Calculated properties

According to DFT-PBEsol, an ultrathin sheet of lead monoxide (under an in-plane biaxial strain of +1.5%) has a VBM depth below vacuum of 4.6 eV.